The point defect Cr_Ag in Ag10S11Si3 [P-1] (site 2i at 0.01 0.27 0.31) was studied in r²SCAN with HSE06 band edges, where its PL band width W(300 K) for hole capture by the 0 state equals 0.29 eV.
Within r²SCAN+rVV10 with HSE06 band edges, Cr on In's site in Ag2InAlSe4 [I-4] is found to have a PL band width W(300 K) for electron capture by the +1 state of 0.27 eV.